| formula | symmetry | case | functional | result |
|---|---|---|---|---|
| Ir4In5Ga3 | P-43m | Sn substituting for Ga, 1 in 6 | r2SCAN | lattice constant a 6.218 Å; mean distance from the doped site to its 4 nearest neighbours 2.704 Å; change in volume per atom 1.349 % |
| GaAlAsSb | Pm | neutral As vacancy (site 2 of 2), 32-atom cell | PBEsol | mean outward shift of the defect site's first shell of neighbours -0.182 Å; largest shift of a host atom 1.270 Å |